Hg4SiS6 (Cc) was studied in r2SCAN, where its bulk modulus equals 40 GPa.
Within r2SCAN, Pd7Se4 (P2_12_12) is found to have a bulk modulus of 120 GPa.
Nb2Pd3 (I4/mmm) was studied in r2SCAN, where its bulk modulus equals 195 GPa.
Within r2SCAN+rVV10, Na2InCl5 (Cmcm) is found to have a bulk modulus of 20 GPa.